Compound & Space group & Case & Functional & Calculated min. direct gap [eV] & measured \\
\hline
InGaO$_3$ & R3c, No. 161 & +1.5% uniaxial strain along [0001] & HSE06@PBE & 3.302 & unstrained InGaO3 (β-Ga2O3 type, C2/m): band gap 3.3 eV (approximate) \\
TlGaAl$_2$Sb$_4$ & P$\bar{4}$m2, No. 115 & - & HSE06 hybrid DFT & 0.409 & - \\